{"formula": "Cr4VTe8", "sg": "No. 164", "case": "Bi replacing Te (Bi_Te) (3-fold site), site fraction 1/16", "xc": "PBEsol+DMFT", "largest local d moment surviving at long times in the paramagnet [Bohr magnetons]": 3.757, "maximum instantaneous local moment of a d shell [Bohr magnetons]": 3.937}
{"formula": "Ti2Ta2CoAl7", "sg": "No. 44", "xc": "PBEsol+DMFT", "largest local d moment surviving at long times in the paramagnet [Bohr magnetons]": 0.460, "maximum instantaneous local moment of a d shell [Bohr magnetons]": 1.634}